Calculated properties

compound, system, method, remark, result
low-density a-InGaZnO4 (ρ = 4.75 g/cm³), "Zn atom (bonded to 4 O at 1.91 to 2.23 Å), defect-free quenched configuration #4", r²SCAN, such values missed their lab check; a learned potential made the glass, C_Q (e²qQ/h) of ⁶⁷Zn 38.1 MHz; EFG asymmetry parameter η 0.30
5-layer stack of MoS2 in AbA BcB CaC AcA CaC stacking, "stacking listed bottom to top, anions in uppercase", r2SCAN+rVV10, not checked against measurements, valence-band maximum (VBM) at Γ vs. vacuum above the slab -5.541 eV; layer-projected weight of the valence band maximum (VBM) on layer 1 from the bottom 3 %; layer-projected weight of the valence band maximum (VBM) on layer 2 from the bottom 20 %; layer-projected weight of the valence band maximum (VBM) on layer 3 from the bottom 40 %; layer-projected weight of the valence band maximum (VBM) on layer 4 from the bottom 30 %; layer-projected weight of the valence band maximum (VBM) on layer 5 from the bottom 7 %
pristine W(110), "ordered monolayer of the carboxylic acid C7H6O2 (R-COOH → RCOO* + ½ H2, R = phenyl), surface density 4.72 molecules per nm², 2 in each cell", r2SCAN+rVV10 on rev-vdW-DF2 geometries, not checked against measurements, energy change per molecule on reaction of the gas with the uncoated surface (negative if energy is released) -2.69 eV; work function of the bare surface 5.02 eV
gaseous Sc(hfac)3, "from the crystal with space group P-3, 6 formula units per primitive cell, hypothetical packing copied from the Mo analogue", rev-vdW-DF2, -, dipole moment 0.02 D; d_avg(Sc–O) 2.101 Å
BBB(a) → B2(a) + B(a) on the Rh(211) facet, -, harmonic transition-state theory on r2SCAN+rVV10//rev-vdW-DF2, the same calculation in rev-vdW-DF2 missed its lab check on barriers; the saddle has no imaginary mode on a rigid slab; the slab's lower magnetic state isn't used, log10 of the backward rate constant in site⁻¹ s⁻¹ at 300 °C and unit coverages 7.4
"one Pt atom on a free-standing 1H-MoS2 sheet with a MoS3 vacancy complex cut from the top side, three S neighbours of the missing Mo being absent", -, rev-vdW-DF2 on r2SCAN+rVV10 geometries, not checked against measurements; leaving the opening costs more, penetration barrier through the sheet from the most stable site 1.69 eV
"In-Ga-Zn oxide (amorphous, 1:2:1 metal atomic ratio)", "O atom (bonded to 1 In, 1 Ga and 2 Zn at 1.90 to 2.19 Å), defect-free quenched configuration #3", r2SCAN with semicore states, such values missed their lab check; a learned potential made the glass, ¹⁷O NMR quadrupolar coupling parameter C_Q -2.24 MHz
O-vacancy defect near the interface between GeO2 and Ge(001), "0.6 Å into the amorphous GeO2 from interface 1, total charge 0, reaction: Ge-Ge + HF → Ge-F + H-Ge", RPBE + transition-state theory with a kT/h prefactor, one path at one site in one model; the bonds that change differ from those named; may include a change elsewhere in the stack; not checked against measurements, "common logarithm of the forward rate coefficient in s⁻¹, with zero-point correction, at 125 °C 4.3; common logarithm of the forward rate coefficient in s⁻¹, with zero-point correction, at 400 °C 8.1"
α-cristobalite SiO2(101) with 4.9 single silanols per nm², "reaction La-O-H* + Hf(NMe2)4 → La-O-Hf(NMe2)3* + HNMe2 (next cycle's ligand exchange; following O-H* + LaCp3 → O-La(C5H5)2* + CpH and then O-La(C5H5)2* + H2O → O-La(C5H5)(OH)* + CpH and then O-La(C5H5)(OH)* + H2O → O-La(OH)2* + CpH; the grafted La is bonded to two O and two OH of the surface), 1.63 nm² cell", ωB97M-V//r2SCAN+rVV10, r2SCAN+rVV10 missed its lab check on barriers; a barrierless path may exist; a lower path may exist, "ΔETS with reactants at infinite separation as reference -1.84 eV; reverse barrier height with respect to the products in their adsorbed state 1.22 eV; ΔE‡_overall, largest rise from any state to a subsequent one, desorption step included 1.24 eV"
V_O in a-In-Ga-Zn-O (In:Ga:Zn = 2:3:1), "4 sites averaged, 2 Ga and 1 Zn around the O site", HSE, a learned potential made the glass; not checked against measurements, "minimum single-hop barrier for vacancy migration, q = +2 0.78 eV"
fcc iridium(111) electrodes sandwiching roughly 10 Å of melt-quenched TaN, "lowest-energy configuration among 3 small samples, ordered bottom → top, parallel close-packed directions, leads aligned to each other", RPBE, the same calculation in r2SCAN missed its lab check; a learned potential made the glass; the film is partly ordered, rigid W_sep at the weakest rigid cut 2.98 J/m^2; relaxed work of separation at the weakest rigid cut 2.78 J/m^2; unrelaxed work of separation of the lower Ir/TaN interface 5.84 J/m^2; rigid W_sep between the TaN and the upper Ir 5.89 J/m^2
H-covered AlN(000-1), "reaction In(CH3)3(g) + H* → In(CH3)2* + CH4(g) (exchange with a surface group; the molecule's C atom bonds to the surface group's H atom, and the rest of the molecule stays on the surface) at a surface N atom, H on three top atoms in four, 1.00 nm² cell", r2SCAN+rVV10, not checked against measurements, activation barrier relative to the adsorbed state 1.33 eV; ΔETS with reactants at infinite separation as reference -0.43 eV; reverse barrier height with respect to the products in their adsorbed state 1.10 eV